r²SCAN on HSE06 geometries predicts that a pair made of an Y dopant on a Hf site and the H interstitial in monoclinic hafnium dioxide (charge -1, spin 1/2, about C1 symmetry, nucleus: Hf with 7 O at 2.07 to 2.25 Å, 3.19 Å from the atom with the most spin) (remark: this charge is never the stable one) has a net spin on the atom (in its Voronoi cell) of 0.157 electrons.
r2SCAN predicts that an O atom (bonded to 3 In and 1 Ga; 2.66 Å from the defect) at an O vacancy holding one H (charge +1; as H on metal; the missing O was bonded to 3 In and 1 Ga; nearest metals In at 2.1 Å, In at 2.3 Å, In at 2.3 Å, Ga at 2.4 Å and Ga at 3.7 Å) in amorphous In-Ga-Zn oxide (In:Ga:Zn = 3:2:1) (remark: not checked against measurements; a learned potential made the glass; without the cell's charged background, about 0.2 eV higher per unit of positive charge; with the core hole its sign may differ) has an initial-state O 1s binding-energy shift (relative to its element's mean in the defect-free film) of 0.10 eV and an initial-state O 1s binding-energy shift (relative to the same atom without the defect) of 0.17 eV.
r²SCAN+rVV10 gives a Sb dopant on a S site in ordered GeSe₀.₂₅S₀.₇₅ (space group P-1, #2) (an ordered alloy, on the 2i site with 3 Ge neighbours at a mean 2.44 Å) a Bader charge of the Sb atom (defect charge +1) of 0.13 e and a Bader charge of the Sb atom (defect charge -1) of -0.23 e.
DD-PBE0 on HSE06 geometries gives a pair made of a B dopant on a Si site and a Hf dopant on a Si site in alpha-quartz silicon dioxide (space group P3₂21, #154) (charge 0, spin 1/2, about C1 symmetry, nucleus: Si with 4 O at 1.60 to 1.62 Å, 3.35 Å from the atom with the most spin) (remark: the isotropic part lacks core polarization) an isotropic ²⁹Si hyperfine coupling a of 0.49 MHz and an axial ²⁹Si hyperfine coupling b (A∥ = a + 2b) of -0.31 MHz.
one-shot HSE06 on r²SCAN+rVV10 orbitals and geometries gives a free-standing (001) film of 6 cation layers cut from antipolar orthorhombic (Pbca) ZrO2 (indexed on a 10.1 × 5.3 × 5.1 Å cell, bare, doped with 2 N for O and 1 O vacancy per 53 Å² cell, dopants in the middle layers) (remark: not checked against measurements; the doped film is only metastable; includes a rearrangement of a face) a solution energy (taking up NH3 and giving off H2O) of 2.750 eV per N.
HISS gives a Si vacancy with added 2 H near the interface of pseudomorphic Si0.5Ge0.5 on Si(001) (3.4 Å into the Si from interface 1) (remark: one site in one model; the defect moves or rebonds away from this site; not checked against measurements) a passivation reaction energy (negative if exothermic) exchanging atoms with H2 molecules (Fermi level at mid-gap of Si0.5Ge0.5) of -1.88 eV.
r²SCAN on r²SCAN+rVV10 geometries gives one Kr atom in amorphous InGaZnO4 (remark: not checked against measurements; a learned potential made the glass; in some cells a lower path may be missing, or the gas only turns or shifts at the saddle, or one of the path's saddles is unconfirmed, so the barrier may be too low) a barrier to permeation (highest point of the easiest path through the glass, relative to the free gas, median over 5 cells) of 5.11 eV.
transition-state theory on RPBE//r²SCAN+rVV10 predicts that the etch step SF6(g) → 2 F (each on 1 Si) + SF4 (near the surface, with no covalent bond to it), with the surface's Si-Si parted (SF6 breaking its S-F bond) on bare Si(111), with adatoms and rest atoms (2×2) (1.54 nm² cell) (remark: not checked against measurements) has a log10 of the rate of crossing the barrier in s⁻¹ (from the gas at 1 Torr, per free site, 25 °C) of -1.9, a log10 of the rate of crossing the barrier in s⁻¹ (from the gas at 1 Torr, per free site, 250 °C) of 0.5 and a log10 of the rate of crossing the barrier in s⁻¹ (from the gas at 1 Torr, per free site, 600 °C) of 2.1.
harmonic transition-state theory on rev-vdW-DF2 predicts that the W(110) surface reaction step WO₂Cl₂(s) + AlH₂(s) → AlH₂Cl(s) + WO₂Cl(s), with (s) denoting an adsorbed surface species (remark: this method missed its lab check on barriers; an earlier saddle may be higher) has a log10 of the backward rate constant in s⁻¹ (300 °C, per site at unit coverages) of 4.7.
rev-vdW-DF2 gives the reaction Rh(Me-amd)(CO)2* → Rh(CH3NC(CH3)NCH2)(CO)2* + H* on Rh(111) precovered with 10.2 Si per nm² (1.57 nm² cell, Me-amd: N,N'-dimethylacetamidinate) (remark: this method missed its lab check on clean surfaces' barriers; the surface itself rearranges) an activation barrier from the adsorbed reactant of 1.41 eV.
HSE06 gives a pair made of a Fe dopant on a Ga site and a N dopant on an O site in β-gallia (charge +1, spin 5/2, on the Ga site with 6 O at a mean 2.00 Å and the O site with 3 Ga at a mean 1.87 Å, about Cs symmetry, nucleus: Fe with 5 O at 1.94 to 2.13 Å and 1 N at 2.09 Å, part of the defect and with the most spin) a net spin on the atom (in its Voronoi cell) of 4.276 electrons, a net s spin on the atom (in its PAW sphere) of 0.013 electrons, a net p spin on the atom (in its PAW sphere) of 0.025 electrons and a net d spin on the atom (in its PAW sphere) of 4.195 electrons.
optB88-vdW//rev-vdW-DF2 gives H₂ on the Al/Ir-terminated (110) surface of IrAl at an initial Cl coverage of 7.8 atoms nm⁻² (1.02 nm² cell) (remark: the same calculation in rev-vdW-DF2 missed its lab check on clean surfaces; it may split as it lands) a change in adsorption energy from the clean surface (positive if weaker) of -0.01 eV.